First-principles data

Li2 Se2 Sr1 in P3̄m1, #164 was studied in r²SCAN, where its energy of formation equals -1.80 eV per atom.
Within r²SCAN, N1 Ti1 Zn1 Zr1 in P6₃mc, #186 is found to have an energy of formation of -1.05 eV per atom.
Within r²SCAN+rVV10, alpha-zinc chloride (non-spin-polarized) is found to have an energy of formation of -1.42 eV per atom. In the lab, ZnCl2 (α, I-42d) shows a formation enthalpy of -415.3 kJ/mol (298 K).
Within r²SCAN, Mo2 Nb1 Re1 in Immm, #71 is found to have an energy of formation of -0.13 eV per atom.
chalcopyrite CdSiAs2 in I-42d was studied in HSE06, where its energy of formation equals -0.19 eV per atom. As measured, it has a formation enthalpy of -74.5 kJ/mol.
Within r²SCAN+rVV10, In2 Mg1 N2 in R3̄m, #166 is found to have an energy of formation of -0.40 eV per atom.
La10 O3 Si8 in P6/mmm, #191 was studied in r²SCAN, where its energy of formation equals -1.49 eV per atom.
Within r²SCAN, Heusler-type trimanganese silicide is found to have an energy of formation of -0.20 eV per atom. In experiments on it, the formation enthalpy is -136.8 kJ/mol, or -0.35451 eV/atom.
Within r²SCAN, Rh4 Sb1 Sn1 in Pmc2₁, #26 is found to have an energy of formation of -0.36 eV per atom.
Within r²SCAN+rVV10, As1 Cu1 Pd1 Se2 in Cmc2₁, #36 is found to have an energy of formation of -0.32 eV per atom.
Cr1 Hg11 Mg4 Se16 in I4̄2m, #121 was studied in r²SCAN+rVV10, where its energy of formation equals -0.53 eV per atom.
Ac2BiTe in Pmmn was studied in r²SCAN, where its energy of formation equals -1.55 eV per atom.
Within HSE06, LiAl5O8 in P4332 is found to have an energy of formation of -3.09 eV per atom.
Pt1 Sc2 Sn1 in P2₁/m, #11 was studied in r²SCAN+rVV10, where its energy of formation equals -1.05 eV per atom.
Within r²SCAN, Fe1 Ge1 Ta1 in Pnma, #62 is found to have an energy of formation of -0.28 eV per atom.
Within r²SCAN, half-Heusler yttrium platinum bismuthide is found to have an energy of formation of -1.17 eV per atom.
Fe1 Hf1 Si1 in Pnma, #62 was studied in PBEsol, where its energy of formation equals -0.83 eV per atom.
FeCoSi2 in P21 was studied in r²SCAN, where its energy of formation equals -0.40 eV per atom.
Within r²SCAN, SrPd3P2 in C2/m is found to have an energy of formation of -0.82 eV per atom.
Ge1 Hf1 Se1 in P4/nmm, #129 was studied in PBEsol, where its energy of formation equals -1.02 eV per atom.
Within r²SCAN, Ba1 N8 Si6 in Imm2, #44 is found to have an energy of formation of -1.32 eV per atom.
Cr2 O8 Zr1 in P3̄m1, #164 was studied in r²SCAN, where its energy of formation equals -2.27 eV per atom.
Within r²SCAN, Ti7Nb8PdC16 in P-1 is found to have an energy of formation of -0.66 eV per atom.
Within r²SCAN, Ca1 In5 O8 in F4̄3m, #216 is found to have an energy of formation of -1.96 eV per atom.